Calculated properties

We ran r2SCAN on rhombohedral HfZrRh2As2 (hafnium zirconium rhodium arsenide) [R3m] and found that its atomic volume is 18.5 Å^3/atom.